DFT results

According to r2SCAN, Ba₂Ag₇In₁₂ in #174 has a mean Bader charge on barium atoms of 1.26 e, a mean Bader charge on silver atoms of -0.56 e and a mean Bader charge on indium atoms of 0.12 e. According to r2SCAN, NaNbS₂ in #194 has a mean Bader charge on sodium atoms of 0.85 e, a mean Bader charge on niobium atoms of 1.53 e and a mean Bader charge on sulfur atoms of -1.19 e. At the r2SCAN level, CaPt2Ge3 in C2/m shows a mean Bader charge on calcium atoms of 1.45 e, a mean Bader charge on platinum atoms of -1.09 e and a mean Bader charge on germanium atoms of 0.24 e. According to r²SCAN+U, LaMo₃(BO₃)₄ in #155 has a mean Bader charge on lanthanum atoms of 2.27 e, a mean Bader charge on molybdenum atoms of 2.06 e, a mean Bader charge on boron atoms of 2.42 e and a mean Bader charge on oxygen atoms of -1.51 e. According to r²SCAN+rVV10, hexagonal ZnIn₂S₄ in #186 has a mean Bader charge on zinc atoms of 0.96 e, a mean Bader charge on indium atoms of 1.38 e and a mean Bader charge on sulfur atoms of -0.93 e. According to r²SCAN+rVV10, C₁₅H₁₄BrN₃O₄ in #4 has a mean Bader charge on carbon atoms of 0.30 e, a mean Bader charge on hydrogen atoms of 0.13 e, a mean Bader charge on oxygen atoms of -0.83 e, a mean Bader charge on nitrogen atoms of -0.77 e and a mean Bader charge on bromine atoms of -0.74 e. According to r2SCAN, AgTiF₆ in #2 has a mean Bader charge on silver atoms of 1.38 e, a mean Bader charge on titanium atoms of 2.55 e and a mean Bader charge on fluorine atoms of -0.65 e. According to r2SCAN, YMnCoP₂ in #119 has a mean Bader charge on yttrium atoms of 1.72 e, a mean Bader charge on manganese atoms of 0.30 e, a mean Bader charge on cobalt atoms of -0.11 e and a mean Bader charge on phosphorus atoms of -0.96 e. According to r2SCAN, Ta₃Nb₄Co₆ in #166 has a mean Bader charge on tantalum atoms of 0.55 e, a mean Bader charge on niobium atoms of 0.73 e and a mean Bader charge on cobalt atoms of -0.76 e. According to r²SCAN+rVV10, SrHgNpBr₆ in #149 has a mean Bader charge on strontium atoms of 1.59 e, a mean Bader charge on mercury atoms of 0.07 e, a mean Bader charge on neptunium atoms of 2.12 e and a mean Bader charge on bromine atoms of -0.63 e. At the r²SCAN+U level, MgV4O4(PO4)4 in P-1 shows a mean Bader charge on magnesium atoms of 1.78 e, a mean Bader charge on vanadium atoms of 2.38 e, a mean Bader charge on phosphorus atoms of 3.91 e and a mean Bader charge on oxygen atoms of -1.35 e. At the r²SCAN+rVV10 level, NaAc2USe6 in R3 shows a mean Bader charge on sodium atoms of 0.85 e, a mean Bader charge on actinium atoms of 2.06 e, a mean Bader charge on uranium atoms of 2.02 e and a mean Bader charge on selenium atoms of -1.16 e. According to r2SCAN, Y₅Mg₄Al₄ in #87 has a mean Bader charge on yttrium atoms of 1.32 e, a mean Bader charge on magnesium atoms of 1.22 e and a mean Bader charge on aluminum atoms of -2.87 e. According to r2SCAN, α-Ge₃N₄ has a mean Bader charge on germanium atoms of 2.20 e and a mean Bader charge on nitrogen atoms of -1.65 e. According to r²SCAN+U, Pb2NpO5 in Immm has a mean Bader charge on lead atoms of 1.43 e, a mean Bader charge on neptunium atoms of 2.81 e and a mean Bader charge on oxygen atoms of -1.13 e. According to r2SCAN, Sc5Ni9Si7 in P-6 has a mean Bader charge on scandium atoms of 1.57 e, a mean Bader charge on nickel atoms of -0.59 e and a mean Bader charge on silicon atoms of -0.36 e.